First-principles data

Crystal	Space group	Case	Functional	Result
Be2GeO4	R-3	temperature: 300	Boltzmann equation in r2SCAN	r2SCAN direction-averaged lattice thermal conductivity κ_L at room temperature 31.4 W/mK; lattice thermal conductivity along the least conductive direction at room temperature (BTE, r2SCAN) 26.68 W/mK; lattice thermal conductivity anisotropy ratio κ_max/κ_min at room temperature (BTE, r2SCAN) 1.53; r2SCAN BTE mode-averaged phonon linewidth normalized by frequency at room temperature 0.40 %; off-diagonal share of the lattice thermal conductivity at room temperature from r2SCAN Boltzmann transport 2.00 %
Zn7O6S	No. 5	-	DFT (r2SCAN)	cell volume per atom 12.7 Å3/atom
LuNiAs	No. 216	-	DFT (r2SCAN)	bulk modulus B_0 118 GPa
LiCaCuSiS4	Pc	-	DFT (r2SCAN)	electronic contribution to the dielectric constant 5.00; frequency of the softest optical mode at the Brillouin-zone center 64 cm^-1; maximum zone-center phonon frequency with LO-TO splitting 566 cm^-1
KCuO2 (potassium cuprate(III))	No. 63	temperature: 300	Boltzmann equation in r2SCAN+U	orientation-averaged phonon thermal conductivity at room temperature from r²SCAN+U Boltzmann transport calculations 6.19 W/mK; lattice thermal conductivity along the least conductive direction at room temperature (r2SCAN+U) 2.11 W/mK; r2SCAN+U anisotropy ratio (max/min) of the lattice thermal conductivity at room temperature 6.2; mode-averaged phonon linewidth normalized by frequency at room temperature in r2SCAN with a Hubbard U correction 2.5 %; relative contribution of phonon coherences to the lattice thermal conductivity at room temperature (BTE, r2SCAN+U) 4.01 %
Te3SeO8	No. 2	-	HSE06+D3	heat of formation -0.92 eV per atom
Ca4GaSn3	No. 25	-	DFT (r2SCAN)	total magnetic moment per atom 0.00 Bohr magnetons per atom
ThAsH	P-6m2	-	DFT (r2SCAN)	mass density 8.99 g cm⁻³; decomposition energy ΔE_d (compound minus competing phases) -134 meV atom⁻¹; energy of cohesion 4.98 eV per atom
Mg2VO3	No. 139	-	hybrid DFT (HSE06)	calculated E_g^dir 3.71 eV
PbYMn2Te8	No. 51	-	r2SCAN+rVV10	total magnetic moment per atom 0.00 Bohr magnetons per atom
GaSiPN4	R3	-	DFT (r2SCAN)	G-modulus 113 GPa; Young's modulus (Y) 292 GPa
AlAsO4 (aluminum arsenate)	No. 65	temperature: 300	DFT (r2SCAN)	lattice thermal conductivity along [001] at room temperature obtained by solving the BTE with r2SCAN force constants 69.25 W/mK